Computed values

compound  symmetry  case  functional  remark  result
amorphous InGaZnO_x (In/Ga/Zn molar ratio 2/1/3)  -  O atom (bonded to 2 In and 1 Zn; 3.83 Å from the defect) at an O vacancy holding one H (charge +1; as H on metal; the missing O was bonded to 3 In; nearest metals In at 2.1 Å, In at 2.2 Å, In at 2.6 Å, Ga at 2.7 Å and Ga at 3.2 Å)  HSE06 on r2SCAN geometries  such values missed their lab check; a learned potential made the glass  nuclear quadrupole coupling constant C_Q of ¹⁷O 4.89 MHz
Al2O3 film on the GaN(0001) substrate  -  Al atom (bonded to 5 O at 1.81 to 1.98 Å; 2.3 Å from the defect's centre; 2.2 Å into the amorphous Al2O3 from the interface at the Ga face (0001) of GaN) at an O vacancy (charge +2; 1.1 Å into the amorphous Al2O3 from the interface at the Ga face (0001) of GaN) in a stack  r2SCAN ΔSCF on HSE06 geometries  atoms' shifts narrowly missed their lab check; one small model of the interface; the glass has partly ordered; includes a wider rearrangement of the stack; the frozen core made Al's shifts 12% off in test molecules  Al 2p chemical shift relative to the same atom in the absence of the defect 0.53 eV
α-aluminum oxide  -  interstitial iridium atom, charge +3, atom: O with 3 Al at 1.85 to 2.10 Å and 1 Ir at 1.98 Å, 2.0 Å from the defect  r2SCAN  metastable, as the same atoms form a lower defect  net Bader charge on O in the ground state -1.41 e; shift in the QTAIM atomic charge of O from its value in the defect-free crystal 0.26 e
disilicon dinitride oxide  Cmc2_1  chromium substitutional on silicon, net spin 3 μB at charge -1 and 4 μB at charge -2  r2SCAN  such values missed their lab check  emission bandwidth at 0 K for hole capture by a center of charge -2 0.60 eV
alpha-quartz SiO2  P3221  Zr on Si's site next to a vacancy of Si, net spin 1 μB at charge +1 and 0 μB at charge 0  HSE06  -  generalized coordinate change ΔQ, charge states +1/0 4.49 amu^½ Å; largest single-atom relaxation between charge states +1 and 0 0.28 angstrom
reactant complex of the gas-phase abstraction Ru(cymene)(chd) + CH3 → Ru(cyclo[C(C(CH3)2)CHCHC(CH3)CHCH])(chd) + CH4  -  doublet; chd: 1,3-cyclohexadiene, cymene: p-cymene  PBE0-D3(BJ)//ωB97X-D3(BJ)  not checked against measurements  298 K enthalpy referenced to the isolated reactants -6.3 kJ/mol
cubic Y2O3  Ia-3  Zr on Y's site next to interstitial H, charge -1, spin 1/2, on the Y site with 6 O at a mean 2.28 Å, about C1 symmetry, nucleus: Y with 6 O at 2.25 to 2.36 Å, 3.78 Å from the atom with the most spin  HSE06  hardly checked against measurements for such a metal; the isotropic part lacks core polarization  isotropic part of the ⁸⁹Y hyperfine tensor -2.63 MHz; A_dip(⁸⁹Y) (A∥ = A_iso + 2A_dip) -1.37 MHz
SiCl4 adsorbed on Si-terminated tetragonal WSi2(112) precovered with 4.8 CH3 per nm²  -  1.24 nm² cell  rev-vdW-DF2  -  net atoms-in-molecules (AIM) charge of the adsorbate 0.00 e; ΔWF on adsorption -0.03 eV; highest-frequency harmonic mode of the adsorbate 593 cm-1
H_i defect in amorphous Sn-Zn oxide, cation ratio Sn:Zn = 1:1  -  mean over samples  r2SCAN  a learned potential made the glass; not checked against measurements; the RPA puts such levels lower in energy; some of its traps are shallow in r2SCAN, and may ionise in a larger cell  defect level +1/-1 below E_C (positive = below the CBM), with each charge state at its minimum-energy site -0.77 eV
monoclinic gallium(III) oxide  -  gold substitutional on gallium, charge -1, spin 1/2, on the Ga site with 6 O at a mean 2.00 Å, about C1 symmetry, nucleus: O with 2 Ga at 1.81 to 1.91 Å and 1 Au at 2.15 Å, 2.15 Å from the atom with the most spin  PBEsol on HSE06 geometries  -  ¹⁷O A_iso -62.6 MHz; ¹⁷O anisotropic HFCC A_aniso (A∥ = A_iso + 2A_aniso) -21.0 MHz; ¹⁷O quadrupole coupling constant 5.36 MHz; local spin population from Voronoi analysis 0.133 electrons
potassium- and Ta-codoped perovskite CaTiO3 (1 K for Ca, 1 Ta for Ti, 8 f.u.)  -  one quasi-random cell, stress-free  PBEsol  not checked against measurements; the perovskite cell's tilts and polarity may come from its cation order  total energy relative to the perovskite end members (0.875 CaTiO3 + 0.125 KTaO3) 82.5 meV per formula unit
reaction Ni(EtCp)2(g) + SiH3N(CH3)2(g) → NiSi(s) + 2 cyclo[C(CHCH3)CHCHCHCH](g) + CH3NCH2(g) + 3 H2(g)  -  -  ωB97M-V with measured sublimation enthalpies and rev-vdW-DF2's formation energy of the solid  this method missed its lab check  reaction enthalpy ΔH at T = 298 K 1.82 eV
c-ZrO2 (111) slab in vacuum (Fm-3m, 5 cation layers)  -  with 1 HF taken up on each face per 45 Å² cell  PBEsol on r2SCAN+rVV10 geometries  not checked against measurements; the film left that phase as it relaxed, and what it became depends on the search  slab energy in excess of the bulk crystal and free HF at 0 K, divided by the total area of both surfaces 0.169 J/m2; formation energy relative to monoclinic P21/c bulk and gas-phase HF at 0 K 190.4 meV per cation
initially bare amorphous InGaZnO4, then modified (added HCl: 3.4 per nm²)  -  recoil ejection of Cl from the surface, kick along the outward normal to the Cl atom, which has 1 Cl-In bond to the surface and lies 0.01 Å below the highest atom, 1.16 nm² cell at 0 K  r2SCAN  a learned potential made the glass  Cl–In internuclear separation for the bond holding it to the surface before the recoil is applied 2.38 angstrom; q(Cl) of the kicked atom (Bader partitioning, before recoil) -0.63 e; mean partial charge from Bader analysis on the indium attached to it before momentum transfer 1.89 e
Si0.75Ge0.25(110) strained to Si, with nitrided SiO2 on top  -  Si atom (bonded to 1 O at 1.60 Å, 1 N at 1.78 Å and 2 Si at 2.32 to 2.41 Å; 1.8 Å from the defect's centre; 0.7 Å into the Si0.75Ge0.25 from the interface) at an N dangling bond (backed by two Si) (charge +1; 0.2 Å into the Si0.75Ge0.25 from the interface) in a stack  HSE06  one small model of the interface; the defect has rebonded away from its first site  ground-state intrinsic atomic orbital charge q_IAO of Si 0.90 e
clean monoclinic HfO2(001) surface  -  C atom (bonded to 3 H and Si; one of 2 alike) of intact adsorbed SiMe2(NMe2)2, coverage 0.95 per nm²  r2SCAN ΔSCF on r2SCAN+rVV10 geometries  not checked against measurements; the surface is metastable, as it has a lower form; a bond of the surface opens  C 1s CLS (ref.: C bonded to 3 H and 1 Si in BDMADMS gas) 0.41 eV; initial-state C 1s CLS (ref.: C bonded to 3 H and Si in gas-phase BDMADMS) 1.27 eV; ΔE_final(C 1s) (screening part of the BE shift, vs C bonded to 3 H and Si in gas-phase SiMe2(NMe2)2) -0.86 eV
gaseous CrO2(OH)(OtBu)  -  name: (tert-butoxo)(hydroxo)dioxochromium  binary-encounter-Bethe (BEB) theory on Hartree-Fock orbitals with an ωB97M-V threshold  not checked against measurements; its ionization threshold is unsure  Maxwellian EII rate coefficient at kT_e = 2 eV 1.3e-16 m³/s; Maxwellian EII rate coefficient at kT_e = 3 eV 1.6e-15 m³/s; Maxwellian EII rate coefficient at kT_e = 5 eV 1.4e-14 m³/s; Maxwellian EII rate coefficient at kT_e = 10 eV 9.3e-14 m³/s
vapor-phase conversion of ScCl3 and In(CH3)3 into Sc(CH3)Cl2 and In(CH3)2Cl by exchange of ligands  -  -  ωB97X-D3(BJ)  -  Sc–Cl interatomic distance for the bond that reacts in the first reactant 2.27 angstrom; Mayer bond order (MBO) of the reactive Sc–Cl bond in the first reactant 1.09; Hirshfeld atomic charge on scandium in reactant 1 0.70 e; reacting In-C bond distance in reactant 2 2.15 angstrom; MBO(In–C) for the reacting bond in the second reactant 1.03; q_Hirshfeld(In) in reactant 2 0.60 e
pristine β-Si3N4(0001)  -  Al atom (bonded to 3 N of the surface) of reacted AlMe2(OiPr) (split into Al (on N), 2 × CH3 (on Si) and C3H7O (on Si)), coverage 0.67 per nm²  r2SCAN ΔSCF on r2SCAN+rVV10 geometries  its lab check passed, but had no case like this; the surface is metastable, as it has a lower form; its calibration, in a metal, may not carry over; other products may be lower  BE(Al 2p3/2) relative to E_vac of the surface prior to adsorption (single-line experimental calibration) 80.40 eV
monolayer MgCl2 on monolayer PtS2 in antiparallel AbC AcB stacking  -  sites lettered from the bottom, anions in capitals, strained to a common lattice  LDA  not checked against measurements  interlayer distance between facing atomic planes 2.926 angstrom; dipole potential step (upper vacuum relative to lower vacuum) 249.3 mV; rigid-layer shear (C) mode frequency 20.9 cm-1; rigid-layer LBM frequency 35.3 cm-1
clean Al(111) surface  -  Cl atom (bonded to Ta, and to Al of the surface; Cl-Ta 2.46 Å, Cl-surface Al 2.59 Å) of intact adsorbed TaCl5, coverage 0.91 per nm²  PBEsol ΔSCF on r2SCAN+rVV10 geometries  not checked against measurements  ΔE_B(Cl 2p3/2) + Φ(adsorbate-free surface), relative to the average over 5 Cl bonded to Ta in gaseous TaCl5 -3.38 eV
amorphous InGaZnO_x (In/Ga/Zn molar ratio 4/1/1)  -  In atom (bonded to 5 O; to 4 O without the defect; 3.45 Å from the defect) at interstitial H (charge -1; as H on metal; nearest metals Zn at 1.7 Å, In at 1.8 Å, Ga at 2.8 Å, In at 3.3 Å and In at 3.4 Å)  r2SCAN  such values missed their lab check, which had only other elements; a learned potential made the glass; usually not the lowest form at this charge  ¹¹⁵In quadrupole coupling C_Q (eQV_zz/h) 126 MHz; quadrupolar asymmetry 0.74
glassy Zr2Al2O7  -  one triplet O2 molecule  r2SCAN on r2SCAN+rVV10 geometries  not checked against measurements; a learned potential made the glass; the search can miss sites where the gas takes an electron or reacts; in some cells the gas is partly an ion, which semilocal DFT favours, or some of the gas's spin passes to the glass  E_sol (most stable site, vs. free gas, < 0 if bound, median of 5 cells) 1.14 eV
niobium (110) surface, bare before adsorption, with 13.0 × 10¹⁴ O atoms/cm² adsorbed  -  reaction 1/2 O2(g) → O(surface), 0.92 nm² cell  rev-vdW-DF2//r2SCAN+rVV10  r2SCAN+rVV10 missed its lab check  average reaction energy from zero to this coverage -4.56 eV; coverage-averaged reaction energy, 9.8 nm⁻² → this coverage -4.02 eV
RhAl  Pm-3m  Cr migration by the vacancy mechanism, on Rh's site, paired with a vacancy of Rh, rich limits set by the pure elements or spontaneous vacancies, ignoring other compounds  RPBE on r2SCAN geometries  the same calculation in r2SCAN missed its lab check; an upper bound; diffusion in real samples may be far faster  Q with thermal equilibrium vacancies (Rh-rich limit) 4.73 eV; Q with thermal equilibrium vacancies (Al-rich limit) 3.15 eV
gas-phase protolysis SiH(N(CH3)2)(OH)2 + H2O → Si(N(CH3)2)(OH)3 + H2  -  -  ωB97M-V//ωB97X-D3(BJ)  this method missed its lab check on activation energies  enthalpy of activation at 298 K (singlet pathway, from separated reactants) 118.2 kJ/mol
aluminum nitride  -  vacancy–scandium complex (V(Al)–Sc(Al)), net spin 1 μB at charge -2 and 0 μB at charge -3, in a metastable form at charge -2  r2SCAN  -  generalized coordinate change ΔQ, charge states -2/-3 1.48 amu^½ Å; largest single-atom relaxation between charge states -2 and -3 0.19 angstrom
the reaction AlHI2* → AlI2* + H* on Al/Cu-terminated η2-CuAl(001) (axes b < c < a)  -  -  RPBE//rev-vdW-DF2  this method puts whole depositions too far uphill  reaction energy for separately adsorbed reactants and products 0.23 eV
amorphous oxide of In and Ga in the atomic ratio 2:1  -  Ga atom (bonded to 4 O at 1.81 to 1.83 Å), defect-free, quenched sample 3  r2SCAN with semicore states  such values missed their lab check; a learned potential made the glass  ⁷¹Ga quadrupole coupling C_Q (eQV_zz/h) 19.4 MHz
gas-phase dissociative electron attachment e⁻ + TeH(OtBu) → Te(OtBu) + H⁻  -  -  ωB97M-V//ωB97X-D3(BJ)  not checked against measurements  E_th (thermochemical, 0 K) 1.81 eV
gas-phase ligand exchange Co(acac)2 + SiH(CH3)3 → CoH(acac) + Si(CH3)3(OC(CH3)(CHC(CH3)(O)))  -  acac: acetylacetonate  transition-state theory with Eckart tunneling on ωB97M-V//ωB97X-D3(BJ)  not checked against measurements  log10 k at 100 °C (high-pressure limit, k in cm³ molecule⁻¹ s⁻¹) -27.7; log10 k at 200 °C (high-pressure limit, k in cm³ molecule⁻¹ s⁻¹) -25.1; log10 k at 300 °C (high-pressure limit, k in cm³ molecule⁻¹ s⁻¹) -23.3; log10 k at 400 °C (high-pressure limit, k in cm³ molecule⁻¹ s⁻¹) -22.1
zinc-blende CdTe  F-43m  vacancy of Cd next to a vacancy of Te, charge +2  r2SCAN  such values missed their lab check, which had only other elements  initial-state Te 3d core-level binding energy shift relative to the pristine crystal, averaged over 2 atoms at 4.9 Å from the defect center (higher value of 2 inequivalent site types at that distance) 0.69 eV; initial-state Cd 3d core-level binding-energy shift relative to the perfect crystal, averaged over 2 atoms 5.3 Å from the defect center 0.81 eV; defect-induced change in the 3d binding energy of one cadmium atom 5.7 Å from the center of the defect (initial-state model, relative to the perfect crystal) 0.14 eV; initial-state Cd 3d core-level binding-energy shift relative to the perfect crystal, averaged over 2 atoms 5.8 Å from the defect center 0.33 eV